According to r2SCAN+U+rVV10, PbMnSBr2 (Cmcm) has a magnetic moment of 0.00 μB/atom. According to r2SCAN+rVV10, Mg6Se7 (P-3m1) has a magnetic moment of 0.00 μB/atom. According to HSE06 hybrid DFT, H₂I₄Zn₃ (C2/c, #15) has a magnetic moment of 0.00 μB/atom. At the r2SCAN meta-GGA level, thorite (O₄SiTh) shows a magnetic moment of 0.00 μB/atom. According to r2SCAN meta-GGA, ZrTiOs2 (Fm-3m) has a magnetic moment of 0.00 μB/atom. According to r2SCAN meta-GGA, Te₂Y (P4/nmm, #129) has a magnetic moment of 0.00 μB/atom. At the r2SCAN meta-GGA level, CaSbZr (I4/mmm, #139) shows a magnetic moment of 0.00 μB/atom. At the r2SCAN+D4 level, Y2Hg9Ge4F24 (P-3) shows a magnetic moment of 0.00 μB/atom. At the r2SCAN meta-GGA level, AlWO4 (C2/m) shows a magnetic moment of 0.00 μB/atom. According to r2SCAN+rVV10, Cs₃GaLiSb₃Zn (P6̄, #174) has a magnetic moment of 0.00 μB/atom. At the r2SCAN+rVV10 level, LiRu₆Sb₃SnTi₄ (R3m, #160) shows a magnetic moment of 0.00 μB/atom. At the r2SCAN meta-GGA level, InLuO₃ (R3̄, #148) shows a magnetic moment of 0.00 μB/atom. At the r2SCAN meta-GGA level, O₄Pt₃Zn (P2/m, #10) shows a magnetic moment of 0.00 μB/atom. According to optB86b-vdW, NdSbTe₄ (P4/nmm, #129) (remark: 4f moments left out) has a magnetic moment of 0.00 μB/atom. According to r2SCAN0, Lu₄O₉Sr₃ (R32, #155) has a magnetic moment of 0.00 μB/atom. At the r2SCAN meta-GGA level, GaMo₂Nb (P4₂/mmc, #131) shows a magnetic moment of 0.00 μB/atom. At the r2SCAN+rVV10 level, N₃PZn₂ (Cmc2₁, #36) shows a magnetic moment of 0.00 μB/atom. According to r2SCAN meta-GGA, O₄Rh₂Zn spinel has a magnetic moment of 0.00 μB/atom. At the DFT (PBEsol) level, BeCu (P4/nmm, #129) shows a magnetic moment of 0.00 μB/atom. According to r2SCAN meta-GGA, Au₄MgY (F4̄3m, #216) has a magnetic moment of 0.00 μB/atom. At the r2SCAN+rVV10 level, S₂Sb₂Te (R3̄m, #166) shows a magnetic moment of 0.00 μB/atom. According to r2SCAN meta-GGA, AlFe₄RhSi₄ (P4mm, #99) has a magnetic moment of 0.00 μB/atom. At the r2SCAN meta-GGA level, Hf₂MgPd₂RhSb₃ (P3m1, #156) shows a magnetic moment of 0.00 μB/atom. At the r2SCAN+rVV10 level, InNb₇ (Im3̄m, #229) shows a magnetic moment of 0.00 μB/atom. At the r2SCAN meta-GGA level, Be₆N₃P (Ia3̄, #206) shows a magnetic moment of 0.00 μB/atom. At the HSE06 hybrid DFT level, In₂O₆Sr₃ (I4/mmm, #139) shows a magnetic moment of 0.00 μB/atom. According to r2SCAN+rVV10, BLaN₂ (P2₁, #4) has a magnetic moment of 0.00 μB/atom. According to r2SCAN+U, CuBe4O4F (R-3m) has a magnetic moment of 0.00 μB/atom. At the r2SCANh level, KHI2 (R-3m) shows a magnetic moment of 0.00 μB/atom. At the r2SCAN meta-GGA level, As₃Hg₂P (Pm, #6) shows a magnetic moment of 0.00 μB/atom. At the r2SCAN meta-GGA level, C₂MnY (Cmcm, #63) shows a magnetic moment of 0.47 μB/atom. According to r2SCAN meta-GGA, PbSe₄Sn (P4₁22, #91) has a magnetic moment of 0.00 μB/atom.